Computed values

We ran DFT-PBE on TiWAlC [P6₃mc, #186] (remark: doubtful: it includes the strain energy of another functional's geometry) and found that its E − E(P3̄m1 ordering) is -86.04 meV per atom. When Cu2InScO4 [P-31m] is calculated with PBE+U (remark: doubtful: it includes the strain energy of another functional's geometry), the E − E(P3̄m1 ordering) is 16.97 meV per atom. We ran DFT-PBEsol on HfNbAlC [P6̄m2, #187] (remark: doubtful) and found that its E − E(P3̄m1 ordering) is 3.352 meV per atom. We ran r2SCAN+rVV10 on Zr₂CN [R3̄m, #166] (remark: doubtful: it includes the strain energy of another functional's geometry) and found that its E − E(P3̄m1 ordering) is -34.15 meV per atom. We ran PBEsol+U+D4 on ordered Mg₀.₅Zn₀.₅O [R3̄m, #166] and found that its E − E(P3̄m1 ordering) is -3.175 meV per atom. We ran DFT-PBE on NbMo₂N₃ [P6₃/mmc, #194] (remark: doubtful: it includes the strain energy of another functional's geometry) and found that its E − E(P3̄m1 ordering) is 2.896 meV per atom. We ran MACE-MPA-0 (machine-learned potential) on LiSbTe₂ [Pmma, #51] and found that its E − E(P3̄m1 ordering) is 19.68 meV per atom. We ran DFT-r2SCAN on HfMo₂N₃ [P6̄m2, #187] (remark: doubtful: it includes the strain energy of another functional's geometry) and found that its E − E(P3̄m1 ordering) is 16.08 meV per atom. We ran DFT-PBEsol on ordered Sc₀.₅In₀.₅N [R3̄m, #166] (remark: doubtful: it includes the strain energy of another functional's geometry) and found that its E − E(P3̄m1 ordering) is 20.06 meV per atom. We ran DFT-PBEsol on NbMo₃N₄ [P6̄m2, #187] (P6̄m2 chemical order, 6% hetero-pairs) (remark: doubtful: it includes the strain energy of another functional's geometry) and found that its E − E(P3̄m1 ordering) is -0.065 meV per atom. We ran PBE+D4 on Al2SeS [P63mc] and found that its E − E(P3̄m1 ordering) is 0.214 meV per atom. When ordered CuAl₀.₅Ga₀.₅O₂ [P3̄1m, #162] is calculated with vdW-DF-C09 (remark: doubtful: it includes the strain energy of another functional's geometry), the E − E(P3̄m1 ordering) is -3.373 meV per atom.